When the reactant complex (RC) of the protolysis Nb(CH$_{3}$)$_{3}$Cl$_{2}$(g) + CH$_{3}$OH(g) → Nb(CH$_{3}$O)(CH$_{3}$)$_{3}$Cl(g) + HCl(g) (calculated as a singlet) is calculated with ωB97X-D3(BJ), the Nb–Cl distance (bond broken in the reaction) is 2.41 Å, the MBO(Nb–Cl) for the bond broken during the reaction is 0.94, the H–O distance (bond broken in the reaction) is 0.97 Å, the MBO(H–O) for the bond broken during the reaction is 0.92, the d(Nb–O) for the bond formed by the reaction is 2.32 Å and the Mayer bond order of the new Nb–O bond made by the reaction is 0.28.